First-principles data

* wurtzite AlN (P63mc), Li on Al's site next to S on N's site, charge +2, spin 3/2, about C3v symmetry, nucleus: Al with 3 N at 1.85 to 1.86 Å and 1 S at 2.27 Å, 3.21 Å from the atom with the most spin, mean of 3 alike: DD-PBE0 on HSE06 geometries (remark: the ground state is unsure) ²⁷Al quadrupolar coupling constant 13.3 MHz, net unpaired spin inside the atomic Voronoi polyhedron 0.010 electrons
* single Pt adatom at a close-packed step of V(110): transition-state theory on PBEsol (remark: the same calculation in r2SCAN+rVV10 missed its lab check on barriers) single-path hop rate of a step-attached adatom along the step foot at 25 °C 30000 s⁻¹, single-path hop rate of a step-attached adatom along the step foot at 100 °C 1.1e+06 s⁻¹, single-path hop rate of a step-attached adatom along the step foot at 250 °C 6.3e+07 s⁻¹, single-path hop rate of a step-attached adatom along the step foot at 400 °C 6.1e+08 s⁻¹
* As replacing Ga near the interface between an Al2O3 overlayer and cation-terminated In0.5Ga0.5As(001), distance into In0.5Ga0.5As from interface 1 of 0.6 Å, interface 1 being the upper (001) face of In0.5Ga0.5As with cation termination, against Al2O3, neighbours 2 As + 2 O: TASK (remark: one site in one model; one charge is only metastable; the same calculation in HSE06 missed its lab check) trap energy E_T − E_V for the -1/-2 transition, with respect to the In0.5Ga0.5As valence band 1.62 eV
* 4H-SiC (P63mc), Ag on Si's site, 4H polytype, hexagonal (h) Si site, charge -1, 2 unpaired electrons: GGA-PBEsol (remark: rough, as its electronic state depends on the k-points) nearest-neighbor Ag–C distance (2 C atoms) 2.11 angstrom, silver–carbon separation for the 3rd to 4th closest neighbouring carbon atoms 2.13 angstrom
* β-silicon nitride, Ti_Si–C_Si pair, net magnetization 1 μB (q = -1), 0 μB (q = -2), metastable geometry for q = -1: HSE06 + one-dimensional multiphonon theory (remark: the spin is unsure; a lower electronic state was found; from an extrapolated curve; other routes probably dominate; such values missed their lab check badly, and real capture can be far faster) direct multiphonon-emission cross section for valence-band hole capture at room temperature, q = -2 1.4e-20 cm², direct multiphonon-emission cross section for valence-band hole capture at 150 K, q = -2 1.5e-20 cm², direct multiphonon-emission cross section for valence-band hole capture at 450 K, q = -2 2.5e-20 cm², direct multiphonon hole capture coefficient at room temperature for the defect in charge state -2 1.6e-13 cm³/s, local Arrhenius activation energy of the cross-section for capturing a hole at charge -2, near 300 K 0.02 eV
* alpha-aluminium oxide, N_O–Mg_Al pair, charge +1, spin 1/2, about C1 symmetry, nucleus: Mg with 5 O at 1.85 to 2.22 Å and 1 N at 2.15 Å, part of the defect, 2.15 Å from the atom with the most spin: r²SCAN on HSE06 geometries magnesium-25 quadrupole coupling constant eQV_zz/h -10.5 MHz, net unpaired spin inside the atomic Voronoi polyhedron 0.010 electrons
* divanadium nitride (P-31m, #162), C_i center, energetically preferred site, relative to C in diamond: PBEsol on rescaled r²SCAN geometries (remark: not checked against measurements; the lowest interstitial has a host atom off its site, which may take a high barrier to reach; in the undisturbed crystal it would dissolve less, bind to vacancies more strongly and perhaps move faster) heat of solution without zero-point correction -0.09 eV
* V_Si near the interface of SiO2 on polar 4H-SiC surfaces (interface model 3), 5.8 Å into the 4H-SiC from interface 1, the Si face, (0001), of 4H-SiC against SiO2, at a site bonded to 4 C, Fermi level at the VBM of 4H-SiC, against Si: r²SCAN (remark: one site in one model; the defect moves or rebonds away from this site; includes a wider rearrangement of the stack; not checked against measurements) formation energy of the +1 charge state 5.48 eV
* In–N bond cleavage in InCl2(H2O)-NHIn(OH)2(H2O) (a cluster model of InN) by H3PO4 in aqueous solution, explicit solvation by 3 extra H2O, etchant conc. 1 M, alternate mechanism to the lowest found, via initial addition of the new ligand to the metal: ωB97M-V/SMD//B3LYP-D4 (remark: this method missed its lab check; the metal has fewer neighbors than in many solids, so may react far more easily than its film; the metal may hold too few waters; ωB97M-V's barriers on metals are below measured ones; forms with a further bridge, which can be much lower, were left out) effective activation Gibbs energy at 25 °C (maximum rise above the lowest preceding minimum, reactants included) 74.5 kJ/mol
* zinc-blende gallium(III) phosphide, V_P–Si_Ga pair, charge -1, spin 1/2, about C1 symmetry, nucleus: Ga with 4 P at 2.35 to 2.37 Å, 4.0 Å from the atom with the most spin: PBEsol on HSE06 geometries (remark: a lower, rearranged state exists; the isotropic part lacks core polarization) isotropic hyperfine parameter a(⁶⁹Ga) 101 MHz, ⁶⁹Ga anisotropic hyperfine parameter b (A∥ = a + 2b) 5.75 MHz
* aqueous acid–base equilibrium [WO2(H3SiO4)2(H2O)2] ⇌ [WO2(H3SiO4)2(OH)]⁻ + H⁺ + H2O, ligand, in any protonation state: silicate: LC-ωPBE-D3(BJ)/SMD//B3LYP-D4 with no outer waters and a literature proton hydration energy (remark: the same calculation in ωB97M-V/SMD missed its lab check; the method's mean absolute error on like measurements is 4.1 log units) acidity constant pK_a at 25 °C 2.8
* amorphous In-Zn mixed oxide with a molar In-to-Zn ratio of 1:5, metal with a share of the trapped electrons at an O vacancy holding one H (charge -1; with two electrons trapped on metals): LAK ΔSCF on r²SCAN geometries (remark: not checked against measurements; a learned potential made the glass; most sites may ionize in a larger cell; some sites include a lasting rearrangement of the glass; most sites are probably less stable than at charge +1) 1σ spread of the In 3d core-level binding-energy shift over 10 sites where that atom is In 0.13 eV, 1σ spread of the Zn 2p core-level binding-energy shift over 22 sites where that atom is Zn 0.35 eV
* surface reaction SiH3CH3* → SiH2CH3* + H* on silicon-terminated tetragonal MoSi2(112) precovered with 6.5 CH3/nm², supercell area of 1.24 nm²: harmonic transition-state theory on optB88-vdW//rev-vdW-DF2 (remark: the same calculation in rev-vdW-DF2 missed its lab check on clean surfaces' barriers; the surface itself rearranges; the layer rearranges into a lower form than its reference; the layer has a lower arrangement that the search missed; the barrier may be far too high, as the path may not begin at the reactant's lowest pose; counts from the reactant's rearranged layer; the top may be too high, as its layer is in a higher form than the reactant's; may include a further rebuilding of the surface; the barrier may be far too high, as the top wasn't joined to the reactant; no saddle, as the path falls straight to the products) log₁₀ of the forward rate constant k_f (s⁻¹) at 200 °C 2.6, log₁₀ of the forward rate constant k_f (s⁻¹) at 300 °C 4.0, log₁₀ of the forward rate constant k_f (s⁻¹) at 400 °C 5.0
* surface reaction CHCHCCCH_ads → C2H2_ads + CHCC_ads at the Co/Si-terminated (110) surface of CoSi2: r²SCAN+rVV10//rev-vdW-DF2 (remark: the same calculation in rev-vdW-DF2 missed its lab check; the surface itself rearranges) reaction barrier measured from the adsorbed reactant 1.37 eV
* wurtzite ZnS with Ca on 33.3% of the cation sites, stress-free, one quasi-random Zn32Ca16S48 cell, single domain: r²SCAN (remark: not checked against measurements) second-order elastic constant C11 72 GPa, second-order elastic constant C12 44 GPa, second-order elastic constant C13 38 GPa, second-order elastic constant C33 65 GPa, second-order elastic constant C44 16 GPa
* Se-site In in free-standing 1T-PtSe2 single layer: HSE (remark: depends on the cell's size; a hybrid suits the metal reservoir poorly; a lower bound, as the guest's own compounds aren't counted; not checked against measurements) formation energy of the neutral defect (Pt-rich, In from solid In) 0.91 eV, formation energy of the neutral defect (Se-rich, In from solid In) 1.68 eV
* Mg GB diffusion in fcc Rh (along the Σ7 (321)[-111] symmetric tilt GB): GGA-PBEsol (remark: the same calculation in r2SCAN missed its lab check) vacancy-mediated migration barrier of substitutional Mg on Rh sites along [-111], as an Mg–vacancy pair 1.32 eV, vacancy-mediated migration barrier of substitutional Mg on Rh sites along [1-45], as an Mg–vacancy pair 1.63 eV, E_m^[-111] (Mg interstitial/interstitialcy) 1.58 eV, E_m^[1-45] (Mg interstitial/interstitialcy) 1.58 eV
* (100) silicon with a 2×1 dimer reconstruction and every dimer atom singly H-terminated, etch step Br2(g) → Br (held as an anion, near the surface but with no covalent bond to it) + Br (on a further Si and its neighbour Si), with the surface's Si-Si parted (the first reaction of Br2 near the Si-Si dimer bond of (*Si)2(*SiH)SiBr), cell area 1.18 nm²: transition-state theory on HSE06-D3(BJ)//r²SCAN+rVV10 (remark: r2SCAN+rVV10 missed its lab check on barriers; another bond may react more easily) log₁₀[r(1 Torr, 25 °C)/s⁻¹] for reaction from the gas phase (r per free site) 0.9, log₁₀[r(1 Torr, 250 °C)/s⁻¹] for reaction from the gas phase (r per free site) 1.4, log₁₀[r(1 Torr, 600 °C)/s⁻¹] for reaction from the gas phase (r per free site) 1.9, log₁₀[k(25 °C)/s⁻¹] for reaction from the adsorbed complex 4.3, log₁₀[k(250 °C)/s⁻¹] for reaction from the adsorbed complex 7.7, log₁₀[k(600 °C)/s⁻¹] for reaction from the adsorbed complex 9.6
* pre-reactive complex for gas-phase ligand exchange between ReCl5 and Al(CH3)3 to form Re(CH3)Cl4 and Al(CH3)2Cl, spin triplet: ωB97M-V//ωB97X-D3(BJ) (remark: not checked against measurements; strong spin-orbit coupling is left out) ΔH_298 with respect to the isolated reactants -34.9 kJ/mol
* amorphous Ga-Zn oxide (Ga:Zn = 1:2), Zn atom (bonded to 4 O; 2.46 Å from the defect) at interstitial H (charge +1; as a hydroxyl; nearest metals Zn at 2.5 Å, Zn at 2.5 Å, Zn at 2.5 Å, Zn at 2.8 Å and Zn at 2.8 Å): LAK on r²SCAN geometries (remark: such values missed their lab check; a learned potential made the glass; the sign means little, as η is near 1) nuclear quadrupole coupling constant C_Q of ⁶⁷Zn -19.3 MHz
* bare Ag(111), reaction H2O → OH* + H* (dissociative adsorption), 1.15 nm² cell: transition-state theory on rev-vdW-DF2//r²SCAN+rVV10 (remark: r2SCAN+rVV10 missed its lab check on barriers) log10 of the gas-surface reaction rate in s⁻¹ per free site at a reactant gas pressure of 1 Torr and 100 °C -14.2, log10 of the gas-surface reaction rate in s⁻¹ per free site at a reactant gas pressure of 1 Torr and 200 °C -10.5, log10 of the gas-surface reaction rate in s⁻¹ per free site at a reactant gas pressure of 1 Torr and 300 °C -8.1, log10 of the gas-surface reaction rate in s⁻¹ per free site at a reactant gas pressure of 1 Torr and 400 °C -6.4, lg(k/s⁻¹), adsorbed state → TS, at 100 °C -8.1, lg(k/s⁻¹), adsorbed state → TS, at 200 °C -4.0
* cubic indium sesquioxide, Au_In center, In sublattice position coordinated by 6 O atoms, mean separation 2.18 Å, total spin magnetization 0 μB (charge state +2), 1 μB (charge state +1): r²SCAN (remark: one charge is never the lowest (negative U); this method missed its lab check) transition level ε(2+/1+) measured from the VBM 0.83 eV, transition level ε(2+/1+) measured down from the CBM 0.84 eV
* Ir at the coincidence interface of Cu(111) with Ru(0001), one solute atom per 0.72 nm², matched at 13:12 surface cells, rotated by 16.1°, Ru strained by -2.7% and -2.7%: r²SCAN (remark: this method missed its lab check; an idealized interface, with no sites tried inside the Ru; the conductor would break within itself first) Δ(2γ_int) per solute atom in the Rice-Wang model, solute on the Cu fracture surface (negative = embrittling) 0.32 eV, segregation-induced change in ideal work of fracture per unit area, solute ending up on the Cu fracture surface 0.07 J/m^2
* otherwise adsorbate-free GaSb(110) surface, reaction AsH2C(CH3)3(g) + CH3* → AsHC(CH3)3* + CH4(g) (exchange with a surface group; the molecule's H atom bonds to the surface group's C atom, and the rest of the molecule stays on the surface) at a surface Ga atom, H adsorbed on a neighbouring Sb atom, 1.58 nm² slab cell: HSE06-D3(BJ)//r²SCAN+rVV10 (remark: not checked against measurements) adsorption energy before reaction (negative if bound) -1.33 eV, reaction energy with both reactants and products at infinite separation -1.10 eV, reaction energy ΔE, separated reactants → adsorbed products (before desorption) -1.36 eV, energy needed to release the adsorbed product into the gas phase 0.25 eV